Calculated properties

- clean β-Ga2O3(010), top Ga atom (originally bonded to 3 O) carrying 3 CF3COO (the surface has 3 H on its O atoms), simulation cell with a 1.37 nm² cross-section parallel to the surface: r²SCAN+rVV10 (remark: a state may be metastable; crowded by its periodic images; the surface is metastable, as it has a lower form) Bader charge of the Ga atom 2.02 e, total Bader charge of the ligands -2.18 e, outward displacement of the Ga atom 1.76 Å, length of the Ga atom's shortest bond to the surface 1.87 Å, number of the Ga atom's remaining bonds to the surface 2
- amorphous GaF3, top Ga atom (originally bonded to 5 F) carrying 1 hfac (the surface has 1 F fewer), 1.39 nm² cell: r²SCAN+rVV10 (remark: one site of one small amorphous model) Bader charge of the Ga atom 2.17 e, total Bader charge of the ligands -0.63 e, outward displacement of the Ga atom 0.15 Å, length of the Ga atom's shortest bond to the surface 1.87 Å, number of the Ga atom's remaining bonds to the surface 4